According to HSE06 ΔSCF on r2SCAN+rVV10 geometries, an O atom (in C11H19O2; bonded to C, and to Hf of the surface; accepting an H bond from O; one of 2 alike) of reacted 2,2,6,6-tetramethyl-3,5-heptanedione (enol) (split into C11H19O2 (on Hf) and H (on O)) on hydroxylated monoclinic HfO2(-111), with 2.3 terminal OH and 2.3 bridging OH per nm² (coverage 0.57 per nm²) (remark: not checked against measurements; other products may be lower) has a core-level O 1s binding-energy shift (relative to O bonded to C in gaseous Hthd) of -0.35 eV.

According to HSE06, oxygen vacancy (V_O) in the vicinity of the HfSiO4/Si(001) interface (d = 7.1 Å into a-HfSiO4 from interface #1, Si(001) (upper face)/HfSiO4, site CN = 2 (Hf) + 1 (Si)) (remark: one site in one model; a metastable level; this method missed its lab check) has a defect level (+1/0) above EV of silicon of 0.15 eV, a (+1/0) charge transition level below the CBM of Si of 0.97 eV, a trap energy ET − EV for the +1/0 transition, with respect to the a-HfSiO4 valence band of 3.09 eV and an energy from the +1/0 transition level up to the amorphous HfSiO4 CBM of 2.81 eV.

According to B3LYP-D4/C-PCM, the second transition state in the aqueous cleavage of the Si-O bond of Si(CH3)2(OH)-OSiH3 (a cluster model of a low-k organosilicate) by H2PO4⁻ (3 further explicit waters, etchant at 1 mol/L, associative path; at this point: H transfer) has a Si(central)–O(leaving) bond length of 1.808 Å and an imaginary-mode frequency νi (magnitude) of 588 cm⁻¹.

At the LAK ΔSCF on r2SCAN geometries level, a Ga atom (neighbours O at 1.82, 1.85, 1.89 and 1.92 Å; nearest metal Zn at 2.63 Å; 2.88 Å from the defect) at interstitial H (charge +1; as a hydroxyl; nearest metals Ga at 2.4 Å, Ga at 2.4 Å, Ga at 2.6 Å, Ga at 2.9 Å and Ga at 2.9 Å) in a-Ga-Zn-O (cation ratio Ga:Zn = 2:1) (remark: not checked against measurements; a learned potential made the glass; includes a lasting rearrangement of the glass; without the cell's charged background, about 0.2 eV higher per unit of positive charge) shows a Ga 2p BE shift vs. mean Ga BE of the defect-free film of 0.23 eV.

According to HSE06 on r2SCAN geometries, an O atom (bonded to 1 In and 2 Ga; 3.74 Å from the defect) at an O vacancy holding one H (charge +1; as H on metal; the missing O was bonded to 1 In and 2 Ga; nearest metals Ga at 2.1 Å, In at 2.5 Å, Ga at 2.6 Å, Ga at 3.2 Å and Ga at 3.4 Å) in amorphous In-Ga-Zn oxide (In:Ga:Zn = 1:4:1) (remark: such values missed their lab check; a learned potential made the glass) has an oxygen-17 quadrupolar coupling C_Q of 5.89 MHz.

At the PBE0-D3(BJ)//ωB97X-D3(BJ) level, the reactant complex of the gas-phase ligand exchange Ta(CH3)3Cl2 + SiCl(CH3)3 → Ta(CH3)2Cl3 + Si(CH3)4 (singlet) (remark: not checked against measurements) shows a H − H(separated reactants) at 298 K of -13.3 kJ mol⁻¹.

At the optB88-vdW//rev-vdW-DF2 level, Mo(C6H6)2 adsorbed on the Mo(110) surface (remark: the same calculation in rev-vdW-DF2 missed its lab check on binding energies) shows a Gibbs adsorption energy within the harmonic approximation at 400 °C and 10 Pa of -0.21 eV.

According to r2SCAN+rVV10, the reaction C2H5* + H* → C2H6(g) (recombinative desorption) at two neighbouring top atoms (Al-C2H5 and Al-H) on otherwise H-covered AlN(0001) (H on three top atoms in four, 1.00 nm² cell) (remark: not checked against measurements) has a ΔE to the non-interacting products (reaction energy) of 2.77 eV.

According to HSE06 on r2SCAN geometries, a Zn atom (bonded to 4 O; 3.16 Å from the defect) at an O vacancy (charge 0; the missing O was bonded to 1 In and 2 Ga; nearest metals Ga at 1.6 Å, Ga at 1.8 Å, In at 2.5 Å, Ga at 3.0 Å and Zn at 3.2 Å) in amorphous InGaZnO_x (In/Ga/Zn molar ratio 1/3/2) (remark: such values missed their lab check; a learned potential made the glass) has a ⁶⁷Zn NQCC (C_Q) of 14.5 MHz.

At the r2SCAN ΔSCF level, rhodium on the gallium site (Rh_Ga) in GaAs (gallium monoarsenide) (charge +2, atom: As with 1 Rh at 2.37 Å and 3 Ga at 2.52 Å, 2.4 Å from the defect) (remark: such values missed their lab check; one k-point can split like atoms by about 0.3 eV) shows an initial-state component of the arsenic 3d XPS chemical shift, referenced to the defect-free host of 0.91 eV.

According to r2SCAN, I-doped wurtzite CdS (P6₃mc) with I on 1.39% of the S sites (2.8×10²⁰ cm⁻³) (neutral dopants in a periodic supercell, undoped r2SCAN+rVV10 lattice parameters) (remark: not checked against measurements) has a SOC-induced change in EF − E_CBM (undoped host, rigid-band approximation, same electron concentration) of -0.001 eV.

According to r2SCAN, the complex formed by the nitrogen self-interstitial and arsenic on the nitrogen site (N_i–As_N) in GaN (gallium mononitride) (total spin moment of 0 μB in the +3 charge state and 1 μB in the +2 charge state) (remark: it has rearranged away from the named sites; one charge is never the lowest (negative U); one vibration describes it poorly; from an extrapolated curve; such barriers missed their lab check, and real ones can be far lower) has a classical activation energy for electron capture at charge +3, from the CC diagram of 0.03 eV, an Eb (Marcus), electron capture, q = +3 of 0.00 eV and a Marcus-theory energy barrier to hole capture, initial charge +2 of 0.07 eV.

At the binary-encounter-Bethe (BEB) theory on G0W0 levels//ωB97X-D3(BJ) level, gaseous ZnMe2(NHMe2) (name: (dimethylamine)dimethylzinc) (remark: not checked against measurements) shows a total ionisation cross section σ_ion for 10 eV electrons of 0.314 Å², a total ionisation cross section σ_ion for 12 eV electrons of 0.930 Å², a total ionisation cross section σ_ion for 15 eV electrons of 2.69 Å², a total ionisation cross section σ_ion for 20 eV electrons of 6.53 Å², a total ionisation cross section σ_ion for 30 eV electrons of 12.3 Å² and a total ionisation cross section σ_ion for 50 eV electrons of 17.2 Å².

At the harmonic transition-state theory on r2SCAN+rVV10//rev-vdW-DF2 level, the reaction SiHCl3* → SiHCl2* + Cl* on Si-terminated C54-TiSi2(111) precovered with 3.7 N(CH3)2 per nm² (1.36 nm² cell) (remark: the same calculation in rev-vdW-DF2 missed its lab check on clean surfaces' barriers; the layer rearranges into a higher form than its reference, and a lower one may exist; the barrier may be too high, as the path starts above the reactants' lowest state; the surface itself rearranges; only an estimate, as no saddle converged) shows a 300 °C reverse rate constant per site at unit coverages, log10(k/s⁻¹) of -0.2.

At the rev-vdW-DF2 level, Ta(CH3)3Cl2 adsorbed on the CH3-precovered Al-terminated Al3Ta(110) surface (7.2 CH3/nm²) (surface cell area 1.4 nm²) (remark: this method missed its lab check on clean surfaces; the layer has a lower arrangement that the search missed) shows an adsorption energy (negative values indicate binding) of -0.36 eV.

At the rev-vdW-DF2 level, a bilayer of α-In2Se3-type Al2Te3 (fourfold side up) on α-In2Se3-type Al2Te3 (fourfold side down) sliding from AbBcA BaCcB to AbBcA CbAaC stacking (sites lettered from the bottom, anions in capitals) (remark: not checked against measurements; sensitive to the choice of valence shells) shows a binding energy between the layers of 17.59 meV/Å² and a maximum interlayer shear stress of 321 MPa.

At the LAK with a full core hole on r2SCAN geometries level, an O atom (neighbours Zn at 1.99 Å (which has 4 O), In at 2.18 Å (4 O), In at 2.24 Å (5 O), In at 2.31 Å (6 O)) in amorphous InGaZnO_x (In/Ga/Zn molar ratio 2/1/2) (melt-quench model no. 6, without defects, 1 eV smearing, energy calibration from the experimental ZnO peak position) (remark: not checked against measurements; a learned potential made the glass) shows an oxygen K-edge photoabsorption cross section at peak 1 of 2 of 0.97 Mb and an O K-edge absorption cross section at the 2nd of 2 peaks of 0.95 Mb.

According to HSE06, an O vacancy in amorphous In-La oxide (In:La = 5:1) (mean over 7 sites with 3 In + 1 La around the O site, Fermi level at the conduction band minimum, against ½O2) (remark: a learned potential made the glass; not checked against measurements) has a formation energy in charge state +2 of 3.04 eV.

According to optB88-vdW//rev-vdW-DF2, Ru(dmpd)2 adsorbed on Ru(10-15) precovered with 5.9 NH per nm² (1.69 nm² cell, dmpd: 2,4-dimethylpentadienyl) (remark: the same calculation in rev-vdW-DF2 missed its lab check on clean surfaces; the layer rearranges into a higher form than its reference, and a lower one may exist; the search may have missed a lower arrangement of the layer) has an adsorption energy (negative values indicate binding) of -1.72 eV.

At the one-shot HSE06 on r2SCAN+rVV10 orbitals and geometries level, an unsupported MgO(100) film (NaCl structure, Fm-3m, 7 cation layers) (p(3×3), clean surfaces, 1 Ba on Mg sites per 79 Å², dopants in the top cation layer) (remark: the same calculation in r2SCAN+rVV10 missed its lab check) shows a Ba segregation energy relative to the film center, negative if favourable of -5.518 eV per Ba.

According to RPBE on r2SCAN geometries, Sb migration by the vacancy mechanism in RhSi (Pnma) (on Si's site, paired with a vacancy of Si, axes b < a < c) (remark: not checked against measurements) has an Eb(solute–vacancy), with Eb > 0 for attraction of 0.39 eV.

According to RPBE ΔSCF on r2SCAN+rVV10 geometries, a Cl atom (bonded to Hf) of intact adsorbed HfCl4 on bare Pd(111) surface (coverage = 0.95/nm2) (remark: not checked against measurements; a charge-transfer final state, so the main line may lie higher) has a Cl 2p3/2 binding energy shift relative to Cl bonded to Hf in gas-phase HfCl4 (work function of the adsorbate-free surface added) of -3.12 eV.

According to LAK on r2SCAN geometries, an O atom (bonded to 1 In and 3 Zn; 2.87 Å from the defect) at an O vacancy holding one H (charge +1; as H on metal; the missing O was bonded to 3 In and 2 Zn; nearest metals Zn at 1.9 Å, In at 2.1 Å, In at 2.5 Å, In at 2.7 Å and Zn at 2.7 Å) in a-In-Zn-O (cation ratio In:Zn = 1:2) (remark: such values missed their lab check; a learned potential made the glass) has an oxygen-17 quadrupolar coupling C_Q of 1.90 MHz.

According to r2SCAN+rVV10, polar orthorhombic (Pca21) Hf0.5Zr0.5O2 with La on 6.25% of the cation sites and Ta on 6.25% of the cation sites (+2% biaxial strain relative to the polar phase's (001) plane, lowest-energy orientation for this phase, one Hf14Zr14La2Ta2O64 SQS cell) (remark: not checked against measurements) has an energy relative to the polar orthorhombic Pca2_1 film of -10.6 meV per formula unit.